ωB97M-V/SMD//B3LYP-D4 gives the aqueous reaction in which the HO2⁻ anion oxidizes the silicon–tin bond of the SiGeSn model cluster SiH2(OH)-SnH3 (multistep oxidation in 1 M etchant with 3 extra explicit solvent waters) (remark: this method missed its lab check) a Gibbs free energy of association of the separated reactants into the reactant complex at 25 °C of -13.3 kJ mol⁻¹, a G_rel of the 1st TS (forming Si–O bond, 25 °C, zero at separated reactants) of 18.4 kJ mol⁻¹, a free-energy difference at 25 °C (first intermediate, an adduct, minus separated reactants) of -8.2 kJ mol⁻¹, a relative free energy of TS2 at 25 °C (Si-Sn cleavage, separated reactants taken as zero) of 3.7 kJ mol⁻¹, a Gibbs free energy of the second intermediate (bond cleaved, new group on the central atom) relative to the separated reactants at 25 °C of -47.9 kJ mol⁻¹ and a Gibbs energy of the third transition state relative to the separated reactants (Sn-O forms and O-O breaks, 25 °C) of -8.0 kJ/mol.

ωB97M-V/SMD//B3LYP-D4 predicts that the aqueous cleavage of the Si-N bond of Si(OH)2-NH in the ring Si(OH)2NH(SiH2NH)3 (a cluster model of silicon nitride) by water (associative mechanism, in pure water, 3 extra water molecules treated explicitly) (remark: this method missed its lab check) has a Gibbs free energy of association of the separated reactants into the reactant complex at 25 °C of 11.6 kJ mol⁻¹, a G_rel of the 1st TS (forming Si–O bond, 25 °C, zero at separated reactants) of 61.3 kJ mol⁻¹, a free-energy difference at 25 °C (first intermediate, an adduct, minus separated reactants) of 58.5 kJ mol⁻¹, a ΔG(TS2, 3 H transfers) vs. separated reactants at 25 °C of 87.3 kJ mol⁻¹, a ΔG of the second intermediate vs. separated reactants (adduct, 25 °C) of 39.6 kJ mol⁻¹ and a TS3 free energy vs. free reactants (Si-N bond rupture, 25 °C) of 40.4 kJ mol⁻¹.

ωB97M-V/SMD//B3LYP-D4 predicts that aqueous-phase water attack on the phosphosilicate glass (PSG) model cluster SiF3-OPO(OH)2 with rupture of the Si–O bond (associative mechanism, in pure water, 3 extra water molecules treated explicitly) (remark: this method missed its lab check) has a Gibbs free energy of association of the separated reactants into the reactant complex at 25 °C of -10.2 kJ mol⁻¹, a G_rel of the 1st TS (forming Si–O bond, 25 °C, zero at separated reactants) of -3.9 kJ mol⁻¹, a free-energy difference at 25 °C (first intermediate, an adduct, minus separated reactants) of -28.0 kJ mol⁻¹, a free energy of the hydrogen-transfer transition state TS2 with respect to the isolated reactants at 25 °C of -18.3 kJ mol⁻¹, a ΔG of the second intermediate vs. separated reactants (adduct, 25 °C) of -38.1 kJ mol⁻¹ and a TS3 free energy vs. free reactants (Si-O bond rupture, 25 °C) of -22.1 kJ mol⁻¹.

ωB97M-V/SMD//B3LYP-D4 gives Si-Ge bond breaking by OH⁻(aq) in SiGe modeled as a SiH(GeH3)(OH)-GeH3 cluster (microsolvated by 3 extra waters, 1 mol/L etchant, associative route) (remark: this method missed its lab check) a Gibbs free energy of association of the separated reactants into the reactant complex at 25 °C of -14.5 kJ mol⁻¹, a ΔG‡(TS1) vs. separated reactants (Si–O formation + H transfer, 25 °C) of 37.3 kJ mol⁻¹, a free-energy difference at 25 °C (first intermediate, an adduct, minus separated reactants) of 0.3 kJ mol⁻¹, a relative free energy of TS2 at 25 °C (Si-Ge cleavage, separated reactants taken as zero) of 5.8 kJ mol⁻¹, a Gibbs free energy of the second intermediate (bond cleaved, new group on the central atom) relative to the separated reactants at 25 °C of -31.1 kJ mol⁻¹ and a Gibbs free energy of TS3 (H transfer) relative to the separated reactants at 25 °C of -14.3 kJ mol⁻¹.

DLPNO-CCSD(T)/CBS//B3LYP-D4 plus ωB97M-V/SMD solvation gives the aqueous oxidation of the Si-Si bond of SiH2(OH)-SiH3 (a cluster model of silicon) by H2O2 (3 further explicit waters, etchant at 1 mol/L, multistep oxidation) (remark: this method missed its lab check) a Gibbs free energy of association of the separated reactants into the reactant complex at 25 °C of 25.6 kJ mol⁻¹, a Gibbs free energy of the first transition state (Si-O bond formation and 2 H transfers) relative to the separated reactants at 25 °C of 91.3 kJ mol⁻¹, a free-energy difference at 25 °C (first intermediate, an adduct, minus separated reactants) of 83.4 kJ mol⁻¹, a ΔG(TS2, 2 H transfers) vs. separated reactants at 25 °C of 90.4 kJ mol⁻¹, a ΔG of the second intermediate vs. separated reactants (adduct, 25 °C) of 42.9 kJ mol⁻¹ and a Gibbs energy of the third transition state relative to the separated reactants (Si-O forms, Si-Si breaks, O-O breaks and H transfer, 25 °C) of 84.5 kJ/mol.

DLPNO-CCSD(T)/CBS//B3LYP-D4 plus ωB97M-V/SMD solvation predicts that Si–H bond scission by HCl(aq) in the SiH(SiH3)2–H cluster model of Si (3 additional explicit water molecules, 1 M preassociated etchant, direct pathway without adduct formation) (remark: this method missed its lab check) has a Gibbs free energy of association of the separated reactants into the reactant complex at 25 °C of 32.2 kJ mol⁻¹, a ΔG‡ vs. separated reactants (Si–Cl formation, Si–H cleavage, 2 H transfers, 25 °C) of 112.2 kJ mol⁻¹ and a Gibbs free energy change from the separated reactants to the product complex at 25 °C of -17.0 kJ mol⁻¹.

DLPNO-CCSD(T)/CBS//B3LYP-D4 plus ωB97M-V/SMD solvation predicts that Si–H oxidation in SiH2(SiH3)–H (Si model cluster) by HO2⁻(aq) (multistep oxidation in 1 M etchant with 3 extra explicit solvent waters) (remark: this method missed its lab check) has a Gibbs free energy of association of the separated reactants into the reactant complex at 25 °C of 29.7 kJ mol⁻¹, a G_rel of the 1st TS (forming Si–O bond, 25 °C, zero at separated reactants) of 34.0 kJ mol⁻¹, a Gibbs free energy change for forming the intermediate adduct from the separated reactants at 25 °C of 24.0 kJ mol⁻¹, a Gibbs free energy of TS2 (H–O formation, Si–H and O–O cleavage, H transfer) relative to the separated reactants at 25 °C of 70.5 kJ mol⁻¹ and a Gibbs free energy change from the separated reactants to the product complex at 25 °C of -428.0 kJ mol⁻¹.

DLPNO-CCSD(T)/CBS//B3LYP-D4 plus ωB97M-V/SMD solvation gives the aqueous cleavage of the Si-Si bond of Si(BH3⁻)(SiH3)(OH)-SiH3 (a cluster model of silicon with boron) by water (model with 3 extra explicit waters, reacting directly in pure water without forming an adduct) (remark: this method missed its lab check) a Gibbs free energy of association of the separated reactants into the reactant complex at 25 °C of 17.4 kJ mol⁻¹, a TS1 Gibbs energy minus the sum of the isolated reactant Gibbs energies (Si-O formation, Si-Si scission, T = 25 °C) of 124.7 kJ mol⁻¹, a relative free energy of the post-cleavage intermediate carrying a new group on its center (25 °C, sum of isolated reactants set to zero) of 107.4 kJ mol⁻¹ and a Gibbs free energy change from the separated reactants to the product complex at 25 °C of -72.3 kJ mol⁻¹.